Task: estimate the PET-OMat-S (machine-learned potential) result for CrFeV4 (P4/mmm).
Answer: cell volume per atom 12.5 Å3/atom

Q: What does MACE-MPA-0 (machine-learned potential) give for Ag5Au (Pmmm)?
A: The ΔEf is -0.02 eV/atom.

Q: What does GGA-PBEsol give for Cu3Sc3SiSe8 (P-4) (-3.6% biaxial strain in the (001) plane, other dimensions held)?
A: The E(ε) − E(0) is 20.85 meV atom⁻¹ and the mean in-plane stress (negative in compression) is -4.187 GPa.

Task: estimate the HSE result for Ag2Ca3Zn (P2/m).
Answer: near-Fermi-level density of states (DOS, window half-width ≈ 0.4 eV) 0.620 states/eV per atom